anticotunnite Mg2Si / r2SCAN / reflectance at 58.4 nm by TDDFT: 1.4 % / reflectance at 30.4 nm by TDDFT: 0.02 % / depth of absorption at 58.4 nm by TDDFT: 189.5 nm / depth of absorption at 30.4 nm by TDDFT: 613.6 nm / depth of absorption at 30.4 nm over that at 58.4 nm: 3.2
As1 Na1 Zn1 (P4/nmm) / LDA / reflectance at 58.4 nm by TDDFT: 1.6 % / reflectance at 30.4 nm by TDDFT: 0.15 % / depth of absorption at 58.4 nm by TDDFT: 39.0 nm / depth of absorption at 30.4 nm by TDDFT: 32.7 nm
B5 Ru2 Tc1 (P-6m2) / LDA / reflectance at 58.4 nm by TDDFT: 39.3 % / reflectance at 30.4 nm by TDDFT: 0.95 % / depth of absorption at 58.4 nm by TDDFT: 5.4 nm / depth of absorption at 30.4 nm by TDDFT: 23.4 nm
Al1 Cl4 Li1 (I-4) / LDA / reflectance at 58.4 nm by TDDFT: 5.6 % / reflectance at 30.4 nm by TDDFT: 0.20 % / depth of absorption at 58.4 nm by TDDFT: 14.6 nm / depth of absorption at 30.4 nm by TDDFT: 497.6 nm / depth of absorption at 30.4 nm over that at 58.4 nm: 34.1
LaRh2P2 (P4/nmm) / LDA / reflectance at 58.4 nm by TDDFT: 11.1 % / reflectance at 30.4 nm by TDDFT: 1.15 % / depth of absorption at 58.4 nm by TDDFT: 8.2 nm / depth of absorption at 30.4 nm by TDDFT: 23.2 nm
Al1 Cl6 Na1 Rb2 (Fm-3m) / LDA / reflectance at 58.4 nm by TDDFT: 10.2 % / reflectance at 30.4 nm by TDDFT: 0.43 % / depth of absorption at 58.4 nm by TDDFT: 9.8 nm / depth of absorption at 30.4 nm by TDDFT: 86.5 nm / depth of absorption at 30.4 nm over that at 58.4 nm: 8.8
Cl8 Co1 S1 (I2_12_12_1) / LDA / reflectance at 58.4 nm by TDDFT: 9.4 % / reflectance at 30.4 nm by TDDFT: 0.33 % / depth of absorption at 58.4 nm by TDDFT: 9.8 nm / depth of absorption at 30.4 nm by TDDFT: 175.7 nm
B2 C1 Pt2 Y1 (I4/mmm) / LDA / reflectance at 58.4 nm by TDDFT: 11.9 % / reflectance at 30.4 nm by TDDFT: 2.52 % / depth of absorption at 58.4 nm by TDDFT: 8.5 nm / depth of absorption at 30.4 nm by TDDFT: 12.6 nm
Be3 Ir3 Pt1 Tc1 (P4mm) / r2SCAN / reflectance at 58.4 nm by TDDFT: 32.1 % / reflectance at 30.4 nm by TDDFT: 1.42 % / depth of absorption at 58.4 nm by TDDFT: 4.7 nm / depth of absorption at 30.4 nm by TDDFT: 16.5 nm
Be1 Li2 S4 Si1 (Pmn2_1) / r2SCAN / reflectance at 58.4 nm by TDDFT: 9.8 % / reflectance at 30.4 nm by TDDFT: 0.20 % / depth of absorption at 58.4 nm by TDDFT: 20.0 nm / depth of absorption at 30.4 nm by TDDFT: 370.5 nm / depth of absorption at 30.4 nm over that at 58.4 nm: 18.5
B1 C1 Mo2 (Cmcm) / LDA / reflectance at 58.4 nm by TDDFT: 33.0 % / reflectance at 30.4 nm by TDDFT: 2.31 % / depth of absorption at 58.4 nm by TDDFT: 5.6 nm / depth of absorption at 30.4 nm by TDDFT: 8.7 nm
B24 Th1 U1 (P4/mmm) / LDA / reflectance at 58.4 nm by TDDFT: 34.1 % / reflectance at 30.4 nm by TDDFT: 1.75 % / depth of absorption at 58.4 nm by TDDFT: 7.3 nm / depth of absorption at 30.4 nm by TDDFT: 36.0 nm
Cl4 Se1 (I4_1/amd) / LDA / reflectance at 58.4 nm by TDDFT: 5.5 % / reflectance at 30.4 nm by TDDFT: 0.19 % / depth of absorption at 58.4 nm by TDDFT: 13.6 nm / depth of absorption at 30.4 nm by TDDFT: 415.4 nm / depth of absorption at 30.4 nm over that at 58.4 nm: 30.6
B4 Mo4 Rh3 (Fmmm) / LDA / reflectance at 58.4 nm by TDDFT: 27.6 % / reflectance at 30.4 nm by TDDFT: 2.65 % / depth of absorption at 58.4 nm by TDDFT: 5.9 nm / depth of absorption at 30.4 nm by TDDFT: 8.3 nm
BaPt5Si (P4/mmm) / LDA / reflectance at 58.4 nm by TDDFT: 15.8 % / reflectance at 30.4 nm by TDDFT: 1.91 % / depth of absorption at 58.4 nm by TDDFT: 5.9 nm / depth of absorption at 30.4 nm by TDDFT: 12.5 nm
Tc2Ir7C (P3m1) / r2SCAN / reflectance at 58.4 nm by TDDFT: 32.2 % / reflectance at 30.4 nm by TDDFT: 1.79 % / depth of absorption at 58.4 nm by TDDFT: 3.7 nm / depth of absorption at 30.4 nm by TDDFT: 15.0 nm